Within ωB97M-V//ωB97X-D3(BJ), the gas-phase reaction GeF3⁻ → GeF2 + F⁻ (remark: not checked against measurements) is found to have a dissociation energy at 0 K of 3.24 eV.
Iron replacing gallium in InGaZnO4 (indium gallium zinc oxide) in P2/m (Ga and Zn ordered in rows, charge 0, spin 5/2, about Cs symmetry, nucleus: O with 1 Ga at 1.87 Å, 2 Zn at 1.98 Å and 1 Fe at 2.17 Å, 2.17 Å from the atom with the most spin) was studied in HSE06, where its ¹⁷O A-tensor eigenvalue of smallest magnitude equals -4.52 MHz, its ¹⁷O HFC principal value A_ii (second largest in magnitude) equals -4.74 MHz, its ¹⁷O HFC principal value A_ii (greatest in magnitude) equals -13.0 MHz and its core-polarisation term of the isotropic ¹⁷O HFCC equals 1.80 MHz.
Within LAK on r2SCAN geometries, a Zn atom (bonded to 4 O; 3.02 Å from the defect) at an O vacancy (charge 0; the missing O was bonded to 1 In and 3 Zn; nearest metals Zn at 1.7 Å, In at 1.9 Å, Zn at 1.9 Å, Zn at 2.2 Å and Zn at 3.0 Å) in amorphous In-Zn oxide (In:Zn = 1:3) (remark: such values missed their lab check; a learned potential made the glass; it may ionize in a larger cell) is found to have a zinc-67 quadrupolar coupling C_Q of 22.0 MHz.
Within ωB97M-V//ωB97X-D3(BJ), the gas-phase dissociation ZnHEt⁺ → ZnH⁺ + C2H5 (remark: not checked against measurements) is found to have a dissociation energy at 0 K of 1.89 eV.
an isolated system of one neutral aluminum atom and one neutral tellurium atom (lowest state found, head-on (180° c.m. scattering), c.m. energies) was studied in scalar-relativistic CCSD(T) (remark: not checked against measurements), where its minimum internuclear distance at a collision energy of 1 eV equals 1.842 angstrom, its minimum internuclear distance at a collision energy of 3 eV equals 1.760 angstrom, its minimum internuclear distance at a collision energy of 10 eV equals 1.585 angstrom, its minimum internuclear distance at a collision energy of 30 eV equals 1.339 angstrom, its minimum internuclear distance at a collision energy of 100 eV equals 1.032 angstrom and its minimum internuclear distance at a collision energy of 300 eV equals 0.790 angstrom.
Pca2₁ HfO2 with 3.12% Ca on cation sites, compensated by vacancies on 1.56% of O sites ((111) film, equibiaxial strain -1%, one SQS realization, cell contents Hf31CaO63) was studied in r2SCAN+rVV10, where its effective number of nearest neighbors of Ca equals 5.9, its mean bond length around Ca equals 2.283 angstrom, its effective number of nearest neighbors of Hf equals 6.7, its mean bond length around Hf equals 2.122 angstrom, its effective number of nearest neighbors of O equals 3.4 and its mean bond length around O equals 2.123 angstrom.
gaseous MoO2I was studied in PBE0-D3(BJ), where its Mo–I distance, centre to ligand equals 2.606 angstrom, its Mo–O distance, centre to ligand equals 1.671 angstrom, its q_IAO(Mo) of the central atom equals 1.32 e and its Bader charge on the central Mo equals 2.02 e.
Al(C2H5)2I* → Al(C2H5)I* + C2H5* on Al-terminated θ-CuAl2(001) was studied in rev-vdW-DF2 (remark: this method puts whole depositions too far uphill), where its energy of reaction with all species adsorbed separately equals -0.16 eV.